| crystal | method | remark | static relative permittivity |
|---|---|---|---|
| melt-quenched amorphous (HfO$_{2}$)$_{0.788}$(Ta$_{2}$O$_{5}$)$_{0.212}$ | r2SCAN | a learned potential made the glass | 18.941 |
| melt-quenched amorphous (HfO$_{2}$)$_{0.682}$(Al$_{2}$O$_{3}$)$_{0.176}$(ZrO$_{2}$)$_{0.141}$ | r2SCAN | a learned potential made the glass | 16.431 |
| melt-quenched amorphous (Ta$_{2}$O$_{5}$)$_{0.159}$(SiO$_{2}$)$_{0.134}$(Nb$_{2}$O$_{5}$)$_{0.061}$(TeO$_{2}$)$_{0.646}$ | r2SCAN | a learned potential made the glass | 19.386 |
| amorphous Ge25Sb9Te40Se26 | r2SCAN | a learned potential made the glass | 19.885 |
| melt-quenched amorphous In$_{2}$O$_{3}$–Ga$_{2}$O$_{3}$ (56 mol% In$_{2}$O$_{3}$, 44 mol% Ga$_{2}$O$_{3}$) | r2SCAN | a learned potential made the glass | 15.465 |
| melt-quenched amorphous Ge$_{19}$Te$_{54}$Se$_{27}$ (at.%) | r2SCAN | a learned potential made the glass | 18.921 |
| melt-quenched amorphous (SnO$_{2}$)$_{0.837}$(Al$_{2}$O$_{3}$)$_{0.163}$ | r2SCAN | a learned potential made the glass | 13.095 |
| amorphous Ge20Te45S35 | r2SCAN+rVV10 | a learned potential made the glass; the alloy has partly unmixed | 19.1 |
| amorphous Zr47Hf29Si24 oxynitride with 9% N | r2SCAN | a learned potential made the glass | 17.064 |
| melt-quenched amorphous (HfO$_{2}$)$_{0.7}$(SiO$_{2}$)$_{0.3}$ | r2SCAN | a learned potential made the glass | 13.720 |
| amorphous Zn52In33Si15 oxide | r2SCAN | a learned potential made the glass | 13.036 |
| melt-quenched amorphous (ZrO$_{2}$)$_{0.61}$(Y$_{2}$O$_{3}$)$_{0.182}$(La$_{2}$O$_{3}$)$_{0.117}$(HfO$_{2}$)$_{0.091}$ | r2SCAN | a learned potential made the glass | 21.519 |
| melt-quenched amorphous (In$_{2}$O$_{3}$)$_{0.796}$(ZnO)$_{0.148}$(Al$_{2}$O$_{3}$)$_{0.056}$ | r2SCAN | a learned potential made the glass | 15.670 |
| melt-quenched amorphous (ZrO$_{2}$)$_{0.86}$(HfO$_{2}$)$_{0.104}$(Al$_{2}$O$_{3}$)$_{0.036}$ | r2SCAN | a learned potential made the glass | 21.208 |
| melt-quenched amorphous (La$_{2}$O$_{3}$)$_{0.39}$(Sc$_{2}$O$_{3}$)$_{0.31}$(Al$_{2}$O$_{3}$)$_{0.3}$ | r2SCAN | a learned potential made the glass | 18.541 |
| amorphous Zn46Ga34Hf20 oxide | r2SCAN | a learned potential made the glass | 12.926 |
| melt-quenched amorphous Si$_{36}$H$_{32}$N$_{32}$ (ρ = 2.284 g/cm³) | r2SCAN | a learned potential made the glass | 6.876 |
| melt-quenched amorphous (ZnO)$_{0.759}$(SnO$_{2}$)$_{0.144}$(WO$_{3}$)$_{0.072}$(In$_{2}$O$_{3}$)$_{0.026}$ | r2SCAN | a learned potential made the glass | 14.344 |
| melt-quenched amorphous Hf$_{0.6}$Y$_{0.4}$O$_{0.863}$N$_{0.625}$ | r2SCAN | a learned potential made the glass | 22.783 |
| melt-quenched amorphous (In$_{2}$O$_{3}$)$_{0.398}$(ZnO)$_{0.438}$(Ga$_{2}$O$_{3}$)$_{0.164}$ | r2SCAN | a learned potential made the glass | 15.039 |
| amorphous Ge23Te48Se29 | r2SCAN+rVV10 | a learned potential made the glass | 20.0 |
| melt-quenched amorphous Ge$_{24}$Se$_{76}$ (at.%) | r2SCAN | a learned potential made the glass | 7.466 |
| melt-quenched amorphous Si$_{0.47}$Al$_{0.32}$B$_{0.21}$O$_{1.608}$N$_{0.085}$ | r2SCAN | a learned potential made the glass | 4.841 |
| melt-quenched amorphous (Al$_{2}$O$_{3}$)$_{0.78}$(B$_{2}$O$_{3}$)$_{0.22}$ | r2SCAN | a learned potential made the glass | 7.178 |